DFT results

crystal	system	functional	remark	result
α-AlF3 (01-12) surface with one additional AlF3 unit on it	ligand transfer F* + NbCl5 → Cl* + NbFCl4, which hands Cl to the added Al atom (originally bonded to 5 F), in-plane supercell area: 1.92 nm2	ωB97M-V//r2SCAN+rVV10	not checked against measurements	energy of the lowest-energy bound state located relative to the separated reactants -1.95 eV; reaction energy from the deepest bound state found to the separated products 1.95 eV
fluorinated monoclinic HfO2(-111), with 18.3 F per nm²	ligand transfer F* + AlCl2(CH3) → Cl* + AlFCl(CH3), which hands Cl to a top Hf atom (originally bonded to 5 F and 3 O), 1.31 nm² cell	r2SCAN+rVV10	not checked against measurements; the starting site has a lower form; the surface is metastable, as it has a lower form	energy of the lowest-energy bound state located relative to the separated reactants -1.66 eV
amorphous-phase Al2O3, θ(F) = 7.2 nm⁻²	ligand transfer F* + AlH(CH3)2 → H* + AlF(CH3)2, which hands H to a top Al atom (originally bonded to 2 O and 2 F), in-plane supercell area: 1.11 nm2	RPBE//r2SCAN+rVV10	not checked against measurements; one patch of a glass that a learned potential made; the surface is metastable, as it has a lower form	energy of the lowest-energy bound state located relative to the separated reactants -1.70 eV; reaction energy from the deepest bound state found to the separated products 1.50 eV